We ran DFT (r2SCAN) on LaRu3Pb2 in P6/mmm and found that its electronic DOS in a window of about ±0.2 eV centered on the Fermi energy is 0.849 states/eV per atom, its spin polarization near the Fermi level is -31.53 % and its largest local spin magnetic moment μ_spin is 0.589 Bohr magnetons.